DFT results

monoclinic Al7Ti3 (space group C2/m), (510)-oriented surface by DFT (r2SCAN) (remark: on (510), next to Ti, at a higher saddle than the lowest, with the bond at 1.07 Å) -> transition-state energy for splitting H2 in r2SCAN -0.38 eV